## ordered CuIn0.5Al0.5O2 in P2/m
r²SCAN+D4 results
remark: doubtful: it includes the strain energy of another functional's geometry
formation energy: -1.80 eV per atom

## InMgH5 in Immm
DFT-r2SCAN results
formation energy: 0.11 eV per atom

## ordered Si2.5Ge1.5C in R3m
PET-OMAD-S (machine-learned potential) results
formation energy: 0.30 eV per atom

## AgTa2 in Fmmm
MACE-MPA-0 (machine-learned potential) results
formation energy: 0.15 eV per atom

## Cu3NiRuCo2 in Amm2
DFT-PBEsol results
formation energy: 0.15 eV per atom

## Ir4Ru5Nb3 in Pmmm
DFT-PBEsol results
formation energy: -0.39 eV per atom

## TaNi5 in P-62m
DFT-r2SCAN results
formation energy: -0.18 eV per atom

## Al4Ni2CoPt in Amm2
DFT-PBEsol results
formation energy: -0.73 eV per atom

## HF3 in P2_1/m
DFT (LDA) results
remark: doubtful: it relaxed to a cell whose proportions differ from the given one's by over 8%
formation energy: -0.93 eV per atom

## BiSnCsBr6 in P-31c
DFT-r2SCAN results
formation energy: -1.24 eV per atom

## ScSbS in P4/nmm
LAK results
formation energy: -1.13 eV per atom

## Mn2CrMgB4 in Pmmm
SevenNet-0 (machine-learned potential) results
formation energy: -0.43 eV per atom